Compound; Space group; Method; Heat of formation [eV atom⁻¹]
K2LiCuF6; Fm-3m, No. 225; r²SCAN; -2.6
KSrMnBr6; P-31c, No. 163; r2SCAN+U+rVV10; -1.6
Rh3Ir2; P21/m, No. 11; r²SCAN; 0.0
CuTaO3; R-3; r²SCAN; -2.2
RbMgAsCl6; P312; r2SCAN+rVV10; -1.6
MnAl2I2Cl6; C2/m, No. 12; r2SCAN+U+rVV10; -1.4
ScPd3Sn; Cmcm, No. 63; r²SCAN; -0.8
Na3CrV3S8; R3m, No. 160; r²SCAN; -1.3
Ti4Pd3Zn2; P-3m1, No. 164; r²SCAN; -0.4
K2PdI4; I4/mmm; r2SCAN+rVV10; -1.0
La7Rh4Ir; Cm, No. 8; r²SCAN; -0.7
CrPd6Cu5; Cmmm, No. 65; r²SCAN; -0.1